[DD-RSH-CAM] anatase TiO2, Y at the Ti position (Y_{Ti}): shortest Y–O separation, defect charge +2 = 2.08 angstrom, off-center displacement of Y (charge state +2) = 0.10 angstrom, shortest Y–O separation, defect charge +1 = 2.13 angstrom, off-center displacement of Y (charge state +1) = 0.14 angstrom